Ru(0001) surface with a monolayer of hydrogen adsorbed at fcc hollow sites, surface Ru atom (bonded to 2 H and 9 Ru; 0.1 Å below the adsorbate-free surface's top heavy atom) beside intact adsorbed NH2, coverage 0.99 per nm² by PBEsol ΔSCF on r2SCAN+rVV10 geometries (remark: at best metastable, as a reacted form is lower; a bond of the surface opens) → Ru 3d5/2 binding energy (referenced to the Fermi level, calibrated to one measured line) 279.67 eV, ΔBE(Ru 3d5/2) vs. the substrate peak -0.32 eV
the transition state of the gas-phase ligand exchange WCl6 + Al(C2H5)3 → W(C2H5)Cl5 + Al(C2H5)2Cl, singlet path by ωB97X-D3(BJ) → W···Cl separation in the bond undergoing cleavage 2.47 Å, Mayer bond order (MBO) of the W–Cl bond being broken 0.67, Al···C separation in the bond undergoing cleavage 2.05 Å, Mayer bond order (MBO) of the Al–C bond being broken 0.71, r(W–C) for the bond being formed 3.14 Å, Mayer bond order of the forming W-C bond 0.35
Si dangling bond back-bonded to three Si atoms near the Si2N2O/Si(001) interface, 1.0 Å into the Si from interface 2, total charge -1, reaction: Si-H → H in one of that atom's back bonds by r2SCAN + transition-state theory with a kT/h prefactor (remark: one path at one site in one model; a carrier stays in the bands, so the reacting atoms have another charge; the same calculation in HSE06 missed its lab check) → log10 of the ZPE-corrected forward rate constant in s⁻¹ at 125 °C -7.0, log10 of the ZPE-corrected forward rate constant in s⁻¹ at 400 °C 1.3, log10(k_rev/s⁻¹) with zero-point energy correction at 125 °C 10.2, log10(k_rev/s⁻¹) with zero-point energy correction at 400 °C 11.6
MoF2 adsorbed on Mo(110) precovered with 3.6 F per nm², 1.12 nm² cell by rev-vdW-DF2 → net QTAIM charge on the adsorbate -0.72 e, ΔWF on adsorption -0.07 eV, largest harmonic frequency of the adsorbed species 501 cm-1
CO2* → CO* + O* step on the Si-terminated IrSi(011) slab (axes b < a < c) by harmonic transition-state theory on r2SCAN+rVV10//rev-vdW-DF2 (remark: the same calculation in rev-vdW-DF2 missed its lab check on barriers) → log10(kf/s⁻¹) at 200 °C 6.0, log10(kf/s⁻¹) at 300 °C 7.3, log10(kf/s⁻¹) at 400 °C 8.2, log10 of the reverse rate constant in s⁻¹ at 300 °C, per site at unit coverages 10.9, log10 of the probability of reaction per surface impingement from the gas at 300 °C 0.0
CH3CH2CH2CH* dissociation to CH3CH2CH2C* + H* on the TiN(100) surface exposing both N and Ti by harmonic transition-state theory on r2SCAN+rVV10//rev-vdW-DF2 (remark: the same calculation in rev-vdW-DF2 missed its lab check on barriers) → log10(kf/s⁻¹) at 200 °C 1.9, log10(kf/s⁻¹) at 300 °C 3.9, log10(kf/s⁻¹) at 400 °C 5.3, log10 of the reverse rate constant in s⁻¹ at 300 °C, per site at unit coverages 8.4
Si2N2O (Cmc21), N on O's site, charge +1, spin 1, about Cs symmetry, nucleus: N with 3 Si at 1.70 to 1.74 Å, 2.71 Å from the atom with the most spin, mean of 2 alike by DFT-HSE06 (remark: HSE06, which gave the structure, may spread the hole too far) → integrated p spin density inside the atomic PAW sphere 0.056 electrons
a-HfO2 with an OH site density of 6.7 sites/nm², ethanol adsorbed, 1.19 nm² cell by transition-state theory on optB88-vdW//r2SCAN+rVV10 (remark: not checked against measurements; one patch of a glass that a learned potential made) → Ea(molecular desorption, 250 °C) in the Arrhenius rate law 1.09 eV, log10 of the molecular desorption rate constant in s⁻¹ at 150 °C 4.5, log10 of the molecular desorption rate constant in s⁻¹ at 250 °C 7.0, log10 of the molecular desorption rate constant in s⁻¹ at 350 °C 8.7, log10 of the molecular desorption rate constant in s⁻¹ at 450 °C 9.9
zinc-blende InAs (F-43m), substitutional scandium impurity at the indium site, neutral, 1e20 defects/cm³ by r2SCAN + T-matrix and Boltzmann transport (remark: this method missed its lab check; the host's gap nearly or wholly closes in this functional) → mean phonon-defect scattering rate τ⁻¹ at a frequency of 0.5 THz 0.15 ns⁻¹, mean phonon-defect scattering rate τ⁻¹ at a frequency of 1 THz 4.4 ns⁻¹, mean phonon-defect scattering rate τ⁻¹ at a frequency of 1.5 THz 30 ns⁻¹, mean phonon-defect scattering rate τ⁻¹ at a frequency of 2 THz 50 ns⁻¹
complex formation equilibrium [In(H2O)6]³⁺ + C6H4O2²⁻ ⇄ [In(C6H4O2)(H2O)4]⁺ + 2 H2O in aqueous medium, ligand, in any protonation state: catecholate by PBE0-D3(BJ)/SMD//B3LYP-D4 with 12 explicit outer waters (remark: the same calculation in ωB97M-V/SMD missed its lab check; the method's mean absolute error on like measurements is 2.2 log units) → log10 of the complex formation constant at 25 °C 20.3
breaking of the Si-N bond of the SiN_x model cluster SiF3-NH2 by the HF/H3O⁺ pair in water, 3 further explicit waters, etchant at 1 mol/L, its parts already together, associative path by ωB97M-V/SMD//B3LYP-D4 (remark: this method missed its lab check; ωB97M-V's Si-N barriers are far below those from measured etch rates) → Gibbs free energy of activation ΔG‡ at 25 °C for the greatest climb from the reactants or any previously reached minimum 73.0 kJ mol⁻¹, decadic logarithm of the Eyring–Polanyi rate per bond in s⁻¹ at 25 °C with the pre-formed etchant complex at 1 mol dm⁻³ 0.0
WSi2 (I4/mmm), Ta impurity, rich limits set by the pure elements or spontaneous vacancies, ignoring other compounds by RPBE on r2SCAN geometries (remark: the same calculation in r2SCAN missed its lab check; may not be converged with the cell's size; this route is in doubt) → equilibrium activation energy for diffusion by the W vacancy mechanism, relative to its most stable site (W-rich limit) 9.43 eV, equilibrium activation energy for diffusion by the W vacancy mechanism, relative to its most stable site (Si-rich limit) 8.52 eV
hydroxyl-terminated alpha-Al2O3 (0001) (15.3 bridging OH per nm²) at a HF coverage of 0.7 per nm², reaction HF(g) → HF(surface, split or whole), 1.37 nm² cell by RPBE//r2SCAN+rVV10 (remark: not checked against measurements; a rebuilt layer, which a real surface needn't reach) → mean differential reaction energy over the range from zero to this coverage -1.06 eV
the gas-phase dissociative ionization e⁻ + Hacac → CH3CCHC(O)CH3⁺ + OH + 2 e⁻, parent molecule: acetylacetone (enol) by B2GP-PLYP-D3(BJ)//ωB97X-D3(BJ) (remark: this method's mean absolute error is over its lab check's limit) → thermochemical threshold Eth(0 K) 12.56 eV
gaseous AlH3(NH3)⁺, doublet, cation of: amminetrihydridoaluminium by ωB97X-D3(BJ) → ZPE 1.559 eV, lowest harmonic frequency 77 cm-1, maximum harmonic vibrational wavenumber 3532 cm-1
Si0.75Ge0.25(001)-(2×1) with H background coverage around the reaction site, fully strained to Si (−1.0%), reaction SiH2Cl2(g) → SiH2Cl* + Cl* (dissociative adsorption) at the two atoms of one dimer (bare Ge and bare Ge), 2.36 nm² cell by transition-state theory on r2SCAN+rVV10 (remark: this method missed its lab check on barriers; one random arrangement of the alloy) → base-10 logarithm of the rate constant (s⁻¹) at 800 °C, with the adsorbed state as the initial state 10.4, base-10 logarithm of the rate constant (s⁻¹) at 1000 °C, with the adsorbed state as the initial state 10.6
the reaction NH2* + O* → NH* + OH* on Al-terminated Al3Ta(110) by RPBE//rev-vdW-DF2 (remark: not checked against measurements) → reaction energy E_rxn, non-interacting separate adsorbates 0.40 eV
InGaZnO4 (amorphous, low density, 4.75 g/cm³), O atom (bonded to 2 In and 1 Ga; 3.94 Å from the defect) at an O vacancy (charge 0; the missing O was bonded to 2 In and 1 Zn; nearest metals Zn at 1.6 Å, In at 1.9 Å, In at 2.5 Å, Ga at 3.0 Å and Ga at 3.5 Å) by LAK on r2SCAN geometries (remark: such values missed their lab check; a learned potential made the glass) → oxygen-17 quadrupolar coupling C_Q 3.80 MHz
gaseous AlCl2(NHtBu)⁺, doublet, cation of: (tert-butylamido)dichloroaluminium by ωB97X-D3(BJ) → Hirshfeld charge of the aluminum atom 0.61 e, Hirshfeld charge on each Cl atom -0.11 e, Hirshfeld charge on the tert-butylamido ligand 0.61 e, Hirshfeld spin population ρ_spin(Al) 0.03, Hirshfeld atomic spin population of each Cl 0.02, Hirshfeld spin population on the tert-butylamido ligand 0.94
amorphous In-Ga-Zn-O (In:Ga:Zn = 2:1:2), In atom (neighbours O at 2.03, 2.19, 2.23, 2.33 and 2.42 Å; H at 1.88 Å; nearest metal Ga at 2.96 Å; 1.88 Å from the defect) at an O vacancy holding one H (charge -1; as H on metal; the missing O was bonded to 3 In and 1 Ga; nearest metals Ga at 1.6 Å, In at 2.2 Å, In at 2.4 Å, In at 2.5 Å and Ga at 3.4 Å) by DFT-r2SCAN (remark: such values missed their lab check, which had only other elements; a learned potential made the glass; the structure isn't a minimum in HSE06; it may ionize in a larger cell; metals trap two of the electrons, and in HSE06 such forms are almost never as stable as charge +1) → ¹¹⁵In NMR quadrupolar coupling parameter C_Q -177 MHz, η (EFG) 0.50
coherent, periodic (111) multilayer of perovskite-phase SrTiO3 and SrSnO3, 1 and 1 cation planes in turn, stress-free, space group P21/c, pseudocubic axes a ≤ b ≤ c by r2SCAN+rVV10 (remark: this method missed its lab check; omits the quantum motion that keeps real SrTiO3 non-polar) → soft phonon frequency for polarization along a 150 cm-1, frequency of the soft mode polarized along b 142 cm-1, wavenumber of the soft transverse optical phonon polarised along c 142 cm-1, fractional soft-mode contribution to ε_ion along a 0.26, soft-mode fraction of the ionic dielectric tensor component ε_ion,bb 0.19, relative weight of the soft mode in the phonon part of the permittivity (E ∥ c) 0.19
gas-phase protolysis Ru(CH3)Cp(CO)2 + HCl → RuCpCl(CO)2 + CH4 by PBE0-D3(BJ)//ωB97X-D3(BJ) (remark: the same calculation in ωB97M-V missed its lab check on transition metals' reaction enthalpies) → molar reaction enthalpy ΔrH at T = 298 K -96.4 kJ mol⁻¹
P on S's site beside a vacancy of S across the layer in free-standing monolayer 2H-MoS2 by DFT-HSE06 (remark: such sites, shapes and spins missed their lab check) → net spin magnetic moment (q = -1) 0.0 μB, d(P–Mo) to the nearest neighbour at q = -1 2.40 Å, net Bader charge of P in the -1 charge state -0.47 e
CH3CH(CH3)NCHC(ads) on NiSi2(111) with Si termination by rev-vdW-DF2 (remark: this method missed its lab check) → formation energy w.r.t. CH4(g) + NH3(g) + H2(g) 4.61 eV
amorphous TiO2 with 4.1 OH per nm², reaction C4H9S* → C4H8 + S* + H* at a full inhibitor layer of butanethiol (bound by BuSH + OH* → C4H9S* + H2O; 2.7 per nm²), 1.46 nm² cell by ωB97M-V//r2SCAN+rVV10 (remark: r2SCAN+rVV10 missed its lab check on layers' densities and losses; one patch of a glass that a learned potential made; other bonds change too) → heat of reaction at the DFT energy level (ΔE), to adsorbed products 1.23 eV, ΔE_rxn to the separated products 1.94 eV, energy of desorption of the volatile product 0.71 eV
TiAl2 (I41/amd), r2SCAN structure by PBEsol + Boltzmann transport with a constant mean free path (remark: the same calculation in r2SCAN missed its lab check; so anisotropic that a polycrystal's value can lie far from the mean) → nH(295 K) from the magnitude of the mean Hall coefficient 3.07 ×10²² cm⁻³, μH(295 K) per nm of mean free path 0.985 cm²/(V s)
a-SiO2 with an OH site density of 4.1 sites/nm², reaction O-H* + MoO2Cl2 → O-MoO2Cl* + HCl at a full inhibitor layer of trimethoxy(propyl)silane (bound by Si(nPr)(OMe)3 + H* → SiC5H13O2* + CH4O; 2.8 per nm²), less one molecule per cell,, 1.45 nm² cell, gas at 10 Pa by transition-state theory on optB88-vdW//r2SCAN+rVV10 (remark: not checked against measurements; one patch of a glass that a learned potential made; the slab has a lower form; with estimated vibrations) → Arrhenius activation energy of the reaction from the adsorbed state at 400 °C 0.87 eV, log10 of the rate constant from the adsorbed state in s⁻¹ at 400 °C 6.7, log10 of the rate constant of the reverse reaction in s⁻¹ at 400 °C 7.6, Arrhenius desorption energy E_des of the gaseous product, T = 400 °C 0.41 eV, log10 of the desorption rate constant of the gaseous product in s⁻¹ at 400 °C 12.2, log10 of the reactive sticking probability at 400 °C -3.9
surface reaction cyclo[CH2CH2CH2CH2CH2CH]* → cyclo[CH2CH2CH2CH2CHCH]* + H* over the Al-terminated (110) plane of Al3Ti by rev-vdW-DF2 → C-H bond length in the transition state (breaking bond) 1.59 Å, imaginary frequency of the transition state (magnitude, rigid slab) 919 cm-1, net Bader charge of the adsorbate at the transition state -0.82 e, ZPVE correction to the forward barrier height -0.18 eV
Si(100)-(2×1) with H-Si-Si-H surface dimers (one H per dimer atom), reaction Si-H* + HfCpCl3 → Si-HfCl3* + CpH (HfCpCl3 = trichloro(cyclopentadienyl)hafnium), 1.18 nm² cell, gas at 10 Pa by transition-state theory on optB88-vdW//r2SCAN+rVV10 (remark: r2SCAN+rVV10 missed its lab check on sticking probabilities; the saddle may be that of another motion; with estimated vibrations) → log10 of the rate constant from the adsorbed state in s⁻¹ at 250 °C -7.0
the gas-phase reaction MoOF4 + cyclo[OSiH2OSiH2OSiH2] → MoO(OSiH2OSiH2OSiH2F)F3, second reactant: a molecular model of a siloxane ring of three Si; surface modeled: silica by PBE0-D3(BJ)//ωB97X-D3(BJ) (ωB97X-V for some structures) (remark: not checked against measurements) → enthalpy of activation at 298 K (singlet pathway, from separated reactants) 23.7 kJ mol⁻¹
gas-phase reaction SiMe3(dmp) → SiMe3 + dmp, dmp: 3-dimethylaminopropyl by a collision-limit estimate on r2SCAN-D4//PBE0-D3(BJ) (remark: not checked against measurements) → log₁₀ of the upper-bound high-pressure-limit rate coefficient in s⁻¹ at 200 °C -17.1, log₁₀ of the upper-bound high-pressure-limit rate coefficient in s⁻¹ at 300 °C -10.5, log₁₀ of the upper-bound high-pressure-limit rate coefficient in s⁻¹ at 400 °C -5.9
tetragonal (P42/nmc) HfO2 with uncompensated vacancies on 1.56% of the O sites, clamped to the polar phase's (001) plane at 0% biaxial strain, in its own lowest orientation, Hf32O63 cell by r2SCAN+rVV10 → effective coordination number of hafnium 6.3, mean bond length around Hf 2.132 Å, effective coordination number of oxygen 3.2, mean bond length around O 2.132 Å